Computed values

monoclinic As4Se2S3 (space group C2/c), -3.6% strain along [100], no Poisson relaxation
functional: r²SCAN+D3(BJ)
onset of strong absorption (10 per μm): 1.789 eV
reflectance at 589 nm: 37.06 %
refractive index at 589 nm: 3.874
refractive index at 193 nm: 1.953
extinction coefficient at 193 nm: 1.831

tetragonal Al4PtNiIr4Mn2Nb4 (space group I-42m)
functional: HSE03
density of states within about 0.4 eV of the Fermi level: 0.459 states/eV per atom

CuOF (space group C2/m)
functional: rVV10
volume: 12.4 Å³/atom

triclinic Al2Tl4MgCa2 (space group P1)
functional: BEEF-vdW
density of states within about 0.4 eV of the Fermi level: 0.407 states/eV per atom